Simulation summary

single Co adatom on a free-standing pristine 1T-ZrS₂ monolayer / r2SCAN+rVV10 (remark: this method missed its lab check) / relative energy of the deepest site (zero: Co atom in its bulk): 0.99 eV